First-principles data

compound & symmetry & system & theory & remark & result \\
\hline
ordered HgS$_{0.5}$Se$_{0.25}$Te$_{0.25}$ & C2/m, #12 & - & PET-OMat-S (machine-learned potential) & - & minimum optical phonon frequency ω$_{min}$ at the Γ point (imaginary modes negative) -105.4 cm⁻¹ \\
ZnLaSi & P6$_{3}$/mmc, #194 & - & PET-OMat-S (machine-learned potential) & - & minimum optical phonon frequency ω$_{min}$ at the Γ point (imaginary modes negative) 87.19 cm⁻¹ \\
Al$_{2}$PbS$_{4}$ & I422, #97 & - & GGA-PBEsol & - & electron band mass 0.27 m_e \\
ordered Sc$_{0.6}$Al$_{0.4}$N & I4/mmm, #139 & - & GGA-PBEsol & - & heat of formation -1.67 eV per atom \\
SnPtTe$_{3}$S & P3m1, #156 & +0.5% uniaxial strain along [11-20] & rVV10 & - & computed band-gap energy 0.00 eV \\
Ti$_{4}$CN$_{2}$O & P2/m, #10 & - & GGA-PBEsol & - & Debye temperature derived from elastic moduli 898.0 K \\
2H-WSe2 & P63/mmc & -1% uniaxial strain along [0001] & GFN1-xTB (tight binding) & - & E$_{strain}$ 0.474 meV/atom; σ$_{uniaxial}$ (tensile > 0) -0.841 GPa \\
ε-Ag3Sn & Pmmn & -2% biaxial strain in the (001) plane & WC & - & density of electronic states g(E) within roughly 0.2 eV on either side of the Fermi level 0.287 states/eV per atom \\
AlY$_{2}$N$_{3}$ & Immm, #71 & +2.4% biaxial strain in the (010) plane & GGA-PBEsol & without LO-TO splitting & ω$_{max}$(Γ) 544 cm⁻¹ \\
La$_{4}$O$_{4}$TeS & Cmmm, #65 & - & DD-r2SCANH & - & computed band-gap energy 3.87 eV \\
Pt$_{2}$Pd$_{3}$Mg & P-3m1, #164 & on the lattice of MgPd3Ag2 & r²SCAN & - & density of electronic states g(E) within roughly 0.2 eV on either side of the Fermi level 0.850 states/eV per atom \\
Sn3Ge2S10 & P-3m1 & -2.4% biaxial strain in the (0001) plane & rVV10 & without LO-TO splitting & ω$_{max}$(Γ) 364 cm⁻¹ \\
NaK$_{2}$I$_{2}$Br & Immm, #71 & - & vdW-DF & doubtful: the cell and its end members may not have kept one structure & mixing energy relative to K$_{2}$NaI$_{3}$ and K$_{2}$NaBr$_{3}$ in the Immm structure 6.669 meV/atom \\
Ti$_{2}$Se & P6$_{3}$/mmc, #194 & on the lattice of Ti2Te & PET-OMAD-S (machine-learned potential) & without LO-TO splitting & ω$_{max}$(Γ) 251 cm⁻¹ \\
zinc blende indium mononitride & - & +1.2% uniaxial strain along [111] & r²SCAN & - & E$_{strain}$ 1.398 meV/atom; σ$_{uniaxial}$ (tensile > 0) 2.547 GPa \\
In$_{2}$Ni$_{6}$N & Fm-3m, #225 & - & PET-OMat-S (machine-learned potential) & - & B$_{0}$ 154 GPa \\